Simulation summary

Calculations on CrSeBr in C2/m (spins 120° spiral) with HSE06 yield a net magnetic moment μ of 0.00 μB/atom.
Calculations on a nanosheet of FeCl3 with PBEsol (remark: not the ground state) yield a net magnetic moment μ of 1.25 μB/atom.
Calculations on CoPt4Zn in P4/mmm with rVV10 yield a net magnetic moment μ of 0.45 μB/atom.
With r2SCAN, we obtain for SrCo3O4 in Cmmm (remark: doubtful) a net magnetic moment μ of 0.62 μB/atom.